DFT results

AlInB6N4P4 in Pm
functional: PET-MAD-S 1.6+D3(BJ) (machine-learned potential)
remark: doubtful: the cell and its end members may not have kept one structure
ΔE_mix vs. P21/m InB3N2P2 and P21/m AlB3N2P2: 5.467 meV per atom